First-principles data

r²SCAN predicts that I_{Te} (next to 2 Hf and 1 Pt) in a sheet of Hf2PtSe4Te2 (1 in 10) has a lattice constant a of 3.783 Å, a lattice constant b of 19.46 Å, a height between the outermost atoms of 4.182 Å, a mean distance from the doped site to its 3 nearest neighbours of 3.190 Å and a change in area per atom of -0.783 %. MS-B86bl predicts that CoSn2 (cobalt distannide) (space group I4/mcm) has a density of states within about 0.4 eV of the Fermi level of 0.514 states/eV per atom. LDA gives the InAu2SnBi (010) surface (space group C2/m) (6.7 Å film) (remark: doubtful) a density of states within about 0.2 eV of the Fermi level of 0.359 states/eV per atom. PET-OMat-S (machine-learned potential) gives Ga_{Mo} in A15 trimolybdenum silicide (1 in 24) a substitution energy of 1.49 eV. r²SCAN predicts that the SrLaZn2Si2 (11-20) surface (space group P-3m1) (6.3 Å film) has a mean distance to the nearest neighbour of 2.668 Å, a distance between the film's outermost nuclei of 4.481 Å and a shortest distance between two atoms of 2.392 Å. HSE06+D3(BJ) gives neutral V_{Sb} in AlSbSe4 (space group C2/m) (36-atom cell, from the pure elements) (remark: doubtful: it includes the strain energy of another functional's geometry) a formation energy of 3.06 eV. GGA-PBEsol gives CsRbPdSe2 (space group Imm2) a bulk modulus of 29 GPa. HSE06 gives Mg2Pt2ZnIn (space group P-4m2) a volume of 20.0 Å³/atom. HSE06 predicts that Ni5O8 (space group C2/m) (remark: not the ground state) has a shortest distance between two atoms of 1.819 Å. GGA-PBEsol gives the Mg3Y3AgZn2 (10-10) surface (space group P-62m) (6.5 Å film) a density of states within about 0.2 eV of the Fermi level of 1.197 states/eV per atom. PET-OMat-S (machine-learned potential) gives Mn substituting for Pt in TaPtCuZn (space group F-43m) (1 in 8) a substitution energy of 1.68 eV. HSE12s predicts that the Ba2In3Bi2 (100) surface (space group C2/m) (11.5 Å film) (remark: doubtful: it includes the strain energy of another functional's geometry) has a surface energy of 0.37 J/m2.